DFT results

Calculations on the etch step Cl2(g) → Cl (on the site's neighbour Si) + Cl (on the site's own Si), with the surface's Si-Si (the named bond) parted (the first reaction of Cl2 near the Si-Si dimer bond of (*O)(*Si)(*SiCl)SiCl; O inserted in one of its back bonds) on Si(100)-(2×1):Cl with one Cl per dimer atom (1.18 nm² supercell) with r²SCAN+rVV10 (remark: this method missed its lab check on barriers; another bond may react more easily) yield a ΔE‡ relative to the adsorbed reactants of 0.58 eV, a transition-state energy minus the sum of the isolated reactant energies of 0.37 eV, a ΔE‡_rev of 2.74 eV and a ΔE‡_overall (maximum of Ej − Ei with state j after state i) of 0.58 eV.
With ωB97M-V//r²SCAN+rVV10, we obtain for the reaction O-SiH(NMe2)2* + O3 → O-SiH(NMe2)(NMeCH2-OOOH)* (oxidant's insertion; following O-H* + SiH(NMe2)3 → O-SiH(NMe2)2* + HNMe2; the grafted Si is bonded to one O of the surface) on hydroxylated α-cristobalite SiO2(101) with 4.9 single silanols per nm² (surface cell area 1.63 nm²) (remark: not checked against measurements; a higher saddle may lie on the way; one determinant describes ozone poorly; the saddle covers only a later part of the step; the saddle may be that of another motion) an energy barrier measured from the start of the path of -0.07 eV, a ΔE‡ measured from the infinitely separated reactants of -1.66 eV, a backward reaction barrier of 0.95 eV and an overall barrier height, largest energy difference between any state and a later, higher one of 0.00 eV.
Calculations on the reaction O-H* + Ru(dmbd)(CO)3 → O-Ru(CO)3(dmbd·H)* (Ru(dmbd)(CO)3 = tricarbonyl(2,3-dimethylbutadiene)ruthenium) on amorphous MoO3 with 4.1 OH per nm² (a model of molybdenum's native oxide) (1.46 nm² cell) with r²SCAN+rVV10 (remark: this method missed its lab check on barriers; a lower path may exist; a structure isn't fully relaxed; an electron probably moves on adsorption; one patch of a glass that a learned potential made; the path was followed in a higher electronic state) yield a transition-state energy relative to the adsorbed state of 0.77 eV.
With ωB97M-V//r²SCAN+rVV10 with a CCSD(T) cluster correction, we obtain for the etch step (*Ge)2(*SiH)GeH + HF(g) + H2O(g) → (*Ge)2(*SiH)GeF + H2(g) + H2O(g) (HF replacing H, with H2O as the proton's relay) on Si0.5Ge0.5(100)-(2×1) with one H per dimer atom (surface unit cell of 1.22 nm²) (remark: r2SCAN+rVV10 missed its lab check on barriers; one random arrangement of the alloy) an intrinsic barrier from the adsorbed state of 1.98 eV, a relative energy of the transition state, with the separated reactants as zero of 1.31 eV, a barrier for the reverse step, starting from the adsorbed products of 2.04 eV and an effective barrier including desorption, defined as the largest rise from any state to a later state of 1.98 eV.
Calculations on the reaction ZnEt2 → ZnC2H5* + C2H5* (ZnEt2 = diethylzinc) on bare Mo(110) surface (1.12 nm² surface unit cell) with optB88-vdW//r²SCAN+rVV10 (remark: r2SCAN+rVV10 missed its lab check on barriers; from a constrained structure, not a true saddle) yield a transition-state energy relative to the adsorbed state of 1.86 eV and a transition-state level, with the zero of energy at the separated reactants of 0.18 eV.
Calculations on the reaction C6H17N2Si* + H2 → SiMe2(NMe2)2 + H* at a full inhibitor layer of bis(dimethylamino)dimethylsilane (bound by SiMe2(NMe2)2 → SiC6H17N2* + ½ H2; 1.9 per nm²) on bare Ru(0001) (1.57 nm² cell) with RPBE//r²SCAN+rVV10 (remark: r2SCAN+rVV10 missed its lab check on layers' densities and losses; the reference surface relaxed to a lower form) yield a transition-state energy relative to the adsorbed state of 0.44 eV, a transition-state level, with the zero of energy at the separated reactants of 0.56 eV, a greatest barrier out of a local minimum on the reaction path of 0.72 eV, a ΔE_rxn (separated reactants → adsorbed products) of -0.46 eV, a net reaction energy with reactants and products at infinite separation of -2.47 eV and a reaction energy for desorption of the gaseous product of -2.01 eV.
With r²SCAN+rVV10, we obtain for the reaction O-H* + HfCl4 → O-HfCl3* + HCl on La2O3(0001) (hexagonal, hydroxylated, 10.0 OH/nm²) (1.20 nm² surface unit cell) (remark: this method missed its lab check on barriers; a higher saddle may lie on the way; includes a rearrangement of the surface; other bonds change too; the saddle may be that of another motion; the slab has a lower form; the surface has many forms, and lower ones may exist) a transition-state energy relative to the adsorbed state of 1.45 eV.
Calculations on the reaction O-H* + Mo(NtBu)2(NMe2)2 → O-Mo(NtBu)(NHtBu)(NMe2)2* (Mo(NtBu)2(NMe2)2 = bis(tert-butylimido)bis(dimethylamido)molybdenum) on beta-Si3N4 (0001) with 6.0 OH and 6.0 NH groups per nm² (1.50 nm² surface unit cell) with HSE06-D3(BJ)//r²SCAN+rVV10 (remark: r2SCAN+rVV10 missed its lab check on barriers; a lower path may exist; the slab has a lower form) yield a transition-state energy relative to the adsorbed state of 0.64 eV and a transition-state level, with the zero of energy at the separated reactants of -0.54 eV.
With rev-vdW-DF2//r²SCAN+rVV10, we obtain for the reaction Mo(NtBu)2(NMe2)* + H2 → MoH(NtBu)(NHtBu)(NMe2)* on a-Al2O3 (7.2 OH/nm²) after the reaction O-H* + Mo(NtBu)2(NMe2)2 → O-Mo(NtBu)2(NMe2)* + HNMe2 (2.22 nm² surface unit cell) (remark: not checked against measurements; one patch of a glass that a learned potential made; the precursor's own reaction is doubtful; the slab has a lower form) a transition-state energy relative to the adsorbed state of 1.63 eV, a transition-state level, with the zero of energy at the separated reactants of 1.55 eV and a ΔE_rxn (separated reactants → adsorbed products) of -0.01 eV.
With ωB97M-V//r²SCAN+rVV10, we obtain for the etch step *Sr + *OH + HBr(g) → *Sr-Br + H2O(g) (HBr turning OH into H2O, with its Br going to Sr; once the site has reacted with 1 HBr) on clean tetragonal SrTiO3(001) with SrO as the outermost layer (surface unit cell of 1.21 nm²) (remark: not checked against measurements; a barrierless path may exist; a higher saddle may lie on the way; no saddle was found) an energy barrier from the start of the reaction path of 1.05 eV.
Calculations on the reaction N-H* + Ru(tmm)(CO)3 → N-Ru(CO)3(tmm·H)* (with one of the surface's NH2 pulled off it and onto the Ru in the product's settled form, so that the unit has no bond to the surface; Ru(tmm)(CO)3 = tricarbonyl(trimethylenemethane)ruthenium) on AlN(0001) with θ(NH2) = 0.75 and θ(NH3) = 0.25 per top-layer Al atom (1.00 nm² surface unit cell) with rev-vdW-DF2//r²SCAN+rVV10 (remark: r2SCAN+rVV10 missed its lab check on barriers; a lower path may exist; other bonds change too; the polar slab has an unscreened field) yield a transition-state energy relative to the adsorbed state of 2.40 eV and a transition-state level, with the zero of energy at the separated reactants of 1.96 eV.
With rev-vdW-DF2//r²SCAN+rVV10, we obtain for the reaction MoCl5 → MoCl4* + Cl* at a full inhibitor layer of acetic acid (bound by AcOH → C2H3O2* + ½ H2; 6.7 per nm²) on bare Cu(111) surface (1.48 nm² surface unit cell) (remark: not checked against measurements; the adsorbed precursor is ionized, so this holds only at about one per cell; the inhibitors move aside, over an unknown barrier) a transition-state energy relative to the adsorbed state of 1.44 eV.
With optB88-vdW//r²SCAN+rVV10, we obtain for the reaction Mo(PhEt)2 → Mo(PhEt)* + PhEt (Mo(PhEt)2 = bis(ethylbenzene)molybdenum) on amorphous Ta2O5 with 4.7 OH/nm² (1.27 nm² surface unit cell) (remark: r2SCAN+rVV10 missed its lab check on barriers; a lower path may exist; crowded by its periodic images; from a constrained structure, not a true saddle; one patch of a glass that a learned potential made; the slab has a lower form) a transition-state energy relative to the adsorbed state of 2.39 eV.
Calculations on the reaction H* + H* → H2(g) (recombinative desorption) at neighbouring atoms of two dimers in one row (Si-H and Si-H) on otherwise clean Si(001)-2×1 with one C atom at the nearest like top-layer site not bonded to the site (surface cell area 2.36 nm²) with r²SCAN+rVV10 (remark: this method missed its lab check on barriers; a bare dimer is flat rather than buckled in some state; a state with two lone dangling bonds may have a lower, spin-polarized form) yield an activation energy of 2.26 eV and a ΔE‡_rev (adsorbed products) of 0.18 eV.
With rev-vdW-DF2//r²SCAN+rVV10, we obtain for the etch step CH3Cl(g) → CH3 (on 1 Si) + Cl (on 1 Si) (CH3Cl breaking its C-Cl bond) on clean (010) surface of orthorhombic NiSi (Pnma setting with b < a and b < c) (surface unit cell of 1.13 nm²) (remark: not checked against measurements; a structure isn't fully relaxed; the surface is metastable, as it has a lower form) an intrinsic barrier from the adsorbed state of 0.72 eV, a relative energy of the transition state, with the separated reactants as zero of 0.26 eV, a backward reaction barrier of 2.94 eV and a maximum energy climb along the reaction path, from any state to a later one of 0.72 eV.
Calculations on the reaction [C2H5O]* + MoCl5 → Cl* + [C2H5O]MoCl4 at a full inhibitor layer of ethanol (bound by EtOH + OH* → C2H5O* + H2O; 5.6 per nm²) on model native oxide of Cu: Cu2O(100), bridging OH coverage 5.6 per nm² (1.43 nm² surface unit cell) with r²SCAN+rVV10 (remark: not checked against measurements; from a constrained structure, not a true saddle; the adsorbed precursor is ionized, so this holds only at about one per cell) yield a transition-state energy relative to the adsorbed state of 0.57 eV.